[PET-OMAD-S (machine-learned potential)] CdPt2Ru (P4/mmm): energy of formation = -0.1 eV/atom